First-principles data

- ordered AlP0.375As0.625 in R3m: GGA-PBEsol crystal density 3.228 g/cm3, average nearest-neighbor distance 2.410 Å, unit-cell edge length a 3.961 Å, unit-cell parameter c 77.62 Å, average of the 4 shortest interatomic distances from the Al site 2.426 Å
- B3 beryllium selenide, +2% axial strain in the [110] direction: GGA-PBEsol crystal density 4.269 g/cm3, average nearest-neighbor distance 2.224 Å, shortest Be–neighbor distance in the first coordination shell 2.224 Å, longest Be bond length in the first coordination shell 2.240 Å, mean transverse strain ε_trans -0.429 %; vs lab value: unstrained BeSe (sphalerite, F-43m): density = 4.315 g/cm³
- Cd3BiPAs2 in P-6m2: GGA-PBEsol crystal density 5.798 g/cm3, average nearest-neighbor distance 2.618 Å, unit-cell edge length a 4.676 Å, unit-cell parameter c 10.99 Å, average distance from the Cd site to its first coordination shell 2.673 Å
- MgC2 (magnesium acetylide) in C2/c: GGA-PBEsol crystal density 2.244 g/cm3, average nearest-neighbor distance 1.598 Å, unit-cell edge length a 5.900 Å, b-axis length 3.686 Å, unit-cell parameter c 7.088 Å, angle β between the conventional lattice vectors a and c 111.9 deg; vs lab value: MgC2 (tetragonal, P42/mnm): density = 2.07 g/cm³
- PbZnSeTe in P3m1: GGA-PBE crystal density 5.719 g/cm3, average nearest-neighbor distance 2.674 Å, unit-cell edge length a 4.411 Å, unit-cell parameter c 8.256 Å, average of the 4 shortest interatomic distances from the Zn site 2.648 Å
- TaSbSe5 in Pm: GGA-PBE crystal density 4.277 g/cm3, average nearest-neighbor distance 2.511 Å, unit-cell edge length a 6.987 Å, b-axis length 3.921 Å, unit-cell parameter c 10.00 Å, angle β between the conventional lattice vectors a and c 98.91 deg
- ordered Mg0.2Hg0.2Zn0.6Te in R3m: GGA-PBE crystal density 5.510 g/cm3, average nearest-neighbor distance 2.710 Å, unit-cell edge length a 4.477 Å, unit-cell parameter c 55.15 Å, average of the 4 shortest interatomic distances from the Te site 2.749 Å
- YGa3 intermetallic in Pm-3m: GGA-PBE crystal density 6.304 g/cm3, average nearest-neighbor distance 3.028 Å, unit-cell edge length a 4.282 Å, average of the 12 shortest interatomic distances from the Y site 3.028 Å
- spinel silicon nitride, -1% (001) biaxial strain: GGA-PBE crystal density 3.997 g/cm3, average nearest-neighbor distance 1.806 Å, shortest Si–neighbor distance in the first coordination shell 1.778 Å, longest Si bond length in the first coordination shell 1.898 Å, perpendicular strain ε⊥ along the (001) normal 0.716 %; vs lab value: unstrained Si3N4 (cubic spinel, Fd-3m): density = 4 g/cm³ (X-ray density, X-ray diffraction)
- ZrGe2SiO8 in C2: GGA-PBEsol crystal density 3.211 g/cm3, average nearest-neighbor distance 1.714 Å, unit-cell edge length a 7.405 Å, b-axis length 7.348 Å, unit-cell parameter c 7.463 Å, angle β between the conventional lattice vectors a and c 90.51 deg
- Ag4Sn in Ccce: GGA-PBE crystal density 8.676 g/cm3, average nearest-neighbor distance 2.815 Å, unit-cell edge length a 5.770 Å, b-axis length 14.48 Å, unit-cell parameter c 5.040 Å, average of the 4 shortest interatomic distances from the Sn site 2.815 Å; vs lab value: Ag4Sn (Mg type (hP2), P63/mmc): density = 10 g/cm³
- α-tantalum, +1% (001) biaxial strain: GGA-PBE crystal density 16.30 g/cm3, average nearest-neighbor distance 2.882 Å, shortest Ta–neighbor distance in the first coordination shell 2.882 Å, longest Ta bond length in the first coordination shell 2.882 Å, perpendicular strain ε⊥ along the (001) normal -1.152 %; vs lab value: unstrained Ta (cubic, Im-3m): density = 16.6 g/cm³
- TiBiAl2O6 (titanium bismuth aluminum oxide) in P4/mmm: GGA-PBEsol crystal density 6.799 g/cm3, average nearest-neighbor distance 1.970 Å, unit-cell edge length a 3.686 Å, unit-cell parameter c 7.314 Å, average of the 12 shortest interatomic distances from the Ti site 2.553 Å
- LaAg3Si2 in P6/mmm: GGA-PBE crystal density 7.171 g/cm3, average nearest-neighbor distance 2.769 Å, unit-cell edge length a 5.809 Å, unit-cell parameter c 4.109 Å, average of the 4 shortest interatomic distances from the Ag site 2.652 Å
- MgB in P63/mmc: r²SCAN crystal density 2.214 g/cm3, average nearest-neighbor distance 2.060 Å, unit-cell edge length a 4.345 Å, unit-cell parameter c 3.222 Å, average of the 3 shortest interatomic distances from the Mg site 2.509 Å
- Ce2NiSi3 (cerium nickel silicide) in P-6m2: GGA-PBEsol crystal density 6.334 g/cm3, average nearest-neighbor distance 2.554 Å, unit-cell edge length a 4.032 Å, unit-cell parameter c 7.881 Å, average of the 12 shortest interatomic distances from the Ce site 3.050 Å